Formula; Case; Theory; Remark; Result
diamond-structure Ge (Fd-3m) in which Be replaces 1.56% of the atoms (N_Be = 6.8×10²⁰ cm⁻³); periodic array of neutral dopants, at the undoped r2SCAN lattice, no spin-orbit coupling, conduction band edge taken at L; LAK on r2SCAN geometries; the same calculation in HSE06 missed its lab check; "rise of the absorption edge 0.847 eV; optical effective mass of the holes 0.329 m_e; unscreened plasma energy 2.39 eV"
γ-InSe (R3m) with 6.25 % of the Se atoms substituted by As, i.e. 1.1×10²¹ As per cm³; bulk layered crystal, periodic array of neutral dopants, site beside 3 In (in its layer's lower half, along z), at the undoped r2SCAN+rVV10 lattice, site symmetry 3m, no spin-orbit coupling; TASK on r2SCAN+rVV10 geometries; "the same calculation in HSE06 missed its lab check; another form is close in energy, and other methods may prefer it"; rise of the absorption edge 0.562 eV
Te-doped InGaZnO₄ (R3m, 11.1% of In sites substituted, 1.4×10²¹ cm⁻³); crystal with Ga and Zn in separate layers, periodic array of neutral dopants, at the undoped r2SCAN lattice, site symmetry m, no spin-orbit coupling; HSE06 on r2SCAN geometries; "this method missed its lab check; another form is close in energy, and other methods may prefer it"; "rise of the absorption edge (undoped host with as many electrons in rigid bands) 1.341 eV; optical effective mass (undoped host with as many electrons in rigid bands) 0.455 m_e; unscreened plasma energy (undoped host with as many electrons in rigid bands) 2.03 eV"
ZnSe:N (F-43m, N_N = 6.9×10²⁰ cm⁻³, 3.12% of Se sites); periodic array of neutral dopants, at the undoped r2SCAN lattice, no spin-orbit coupling; LAK on r2SCAN geometries; the same calculation in HSE06 missed its lab check; "rise of the absorption edge (undoped host with as many holes in rigid bands) 0.270 eV; optical effective mass (undoped host with as many holes in rigid bands) 0.718 m_e; unscreened plasma energy (undoped host with as many holes in rigid bands) 1.15 eV"
hexagonal InN (P63mc) with Se substituting for 6.25% of the N atoms (2.0×10²¹ cm⁻³); periodic array of neutral dopants, at the undoped r2SCAN lattice, no spin-orbit coupling; HSE06 on r2SCAN geometries; this method missed its lab check; "rise of the absorption edge (undoped host with as many electrons in rigid bands) 2.386 eV; optical effective mass (undoped host with as many electrons in rigid bands) 0.522 m_e; unscreened plasma energy (undoped host with as many electrons in rigid bands) 2.30 eV"
GaAlAs2 (P-4m2) with Mg on 12.5% of the Al sites (1.4×10²¹ cm⁻³); ordered alloy, periodic array of neutral dopants, at the undoped r2SCAN lattice, no spin-orbit coupling; r2SCAN meta-GGA; the same calculation in HSE06 missed its lab check; "rise of the absorption edge (undoped host with as many holes in rigid bands) 0.392 eV; optical effective mass (undoped host with as many holes in rigid bands) 0.510 m_e; unscreened plasma energy (undoped host with as many holes in rigid bands) 1.92 eV"
InGaZnO4 (R3m) with Br on 2.78% of the O sites (1.4×10²¹ cm⁻³); crystal with Ga and Zn in separate layers, periodic array of neutral dopants, site beside 1 Ga and 3 Zn, at the undoped r2SCAN lattice, site symmetry m, no spin-orbit coupling; LAK on r2SCAN geometries; the same calculation in HSE06 missed its lab check; "rise of the absorption edge (undoped host with as many electrons in rigid bands) 1.323 eV; optical effective mass (undoped host with as many electrons in rigid bands) 0.466 m_e; unscreened plasma energy (undoped host with as many electrons in rigid bands) 2.01 eV"
InSb:Te (F-43m, N_Te = 2.3×10²⁰ cm⁻³, 1.56% of Sb sites); periodic array of neutral dopants, at the undoped r2SCAN+rVV10 lattice, no spin-orbit coupling; LAK on r2SCAN geometries; "the same calculation in HSE06 missed its lab check; the sampled k-points may miss some valleys"; "rise of the absorption edge (undoped host with as many electrons in jellium) 0.806 eV; optical effective mass (undoped host with as many electrons in jellium) 0.165 m_e; unscreened plasma energy (undoped host with as many electrons in jellium) 1.37 eV"
InP:Hg (F-43m, N_Hg = 3.1×10²⁰ cm⁻³, 1.56% of In sites); periodic array of neutral dopants, at the undoped r2SCAN+rVV10 lattice, no spin-orbit coupling; r2SCAN meta-GGA; the same calculation in HSE06 missed its lab check; "rise of the absorption edge 0.146 eV; optical effective mass of the holes 0.528 m_e; unscreened plasma energy 0.894 eV"
Sn-doped GaAs (F-43m, 6.25% of As sites substituted, 1.4×10²¹ cm⁻³); periodic array of neutral dopants, at the undoped r2SCAN lattice, no spin-orbit coupling; TASK on r2SCAN geometries; the same calculation in HSE06 missed its lab check; rise of the absorption edge 0.346 eV
Br-doped ZnTe (F-43m, 6.25% of Te sites substituted, 1.1×10²¹ cm⁻³); periodic array of neutral dopants, at the undoped r2SCAN+rVV10 lattice, no spin-orbit coupling; HSE06 on r2SCAN geometries; this method missed its lab check; "rise of the absorption edge (undoped host with as many electrons in rigid bands) 0.815 eV; optical effective mass (undoped host with as many electrons in rigid bands) 0.276 m_e; unscreened plasma energy (undoped host with as many electrons in rigid bands) 2.35 eV"
InSb (F-43m) with Sn on 1.56% of the In sites (2.3×10²⁰ cm⁻³); periodic array of neutral dopants, at the undoped r2SCAN+rVV10 lattice, no spin-orbit coupling; r2SCAN meta-GGA; "the same calculation in HSE06 missed its lab check; the sampled k-points may miss some valleys"; "rise of the absorption edge (undoped host with as many electrons in jellium) 0.886 eV; optical effective mass (undoped host with as many electrons in jellium) 0.160 m_e; unscreened plasma energy (undoped host with as many electrons in jellium) 1.39 eV"
InSb:Si (F-43m, N_Si = 2.3×10²⁰ cm⁻³, 1.56% of Sb sites); periodic array of neutral dopants, at the undoped r2SCAN+rVV10 lattice, no spin-orbit coupling; r2SCAN meta-GGA; the same calculation in HSE06 missed its lab check; "rise of the absorption edge (undoped host with as many holes in rigid bands) 0.257 eV; optical effective mass (undoped host with as many holes in rigid bands) 0.364 m_e; unscreened plasma energy (undoped host with as many holes in rigid bands) 0.924 eV"
Re-doped InGaZnO₄ (R3m, 11.1% of Zn sites substituted, 1.4×10²¹ cm⁻³); crystal with Ga and Zn in separate layers, periodic array of neutral dopants, at the undoped r2SCAN lattice, site symmetry 1, no spin-orbit coupling; LAK on r2SCAN geometries; "the same calculation in HSE06 missed its lab check; another form is close in energy, and other methods may prefer it"; "rise of the absorption edge (undoped host with as many electrons in rigid bands) 1.323 eV; optical effective mass (undoped host with as many electrons in rigid bands) 0.466 m_e; unscreened plasma energy (undoped host with as many electrons in rigid bands) 2.01 eV"
Sn-doped InAs (F-43m, 6.25% of As sites substituted, 1.1×10²¹ cm⁻³); periodic array of neutral dopants, at the undoped r2SCAN+rVV10 lattice, no spin-orbit coupling; LAK on r2SCAN geometries; "the same calculation in HSE06 missed its lab check; the band is ill-defined at some k-points"; rise of the absorption edge 0.343 eV
GaAlAs2 (P-4m2) with Mg on 3.12% of the Ga sites (3.4×10²⁰ cm⁻³); ordered alloy, periodic array of neutral dopants, at the undoped r2SCAN lattice, no spin-orbit coupling; r2SCAN meta-GGA; the same calculation in HSE06 missed its lab check; "rise of the absorption edge 0.168 eV; optical effective mass of the holes 0.495 m_e; unscreened plasma energy 0.976 eV"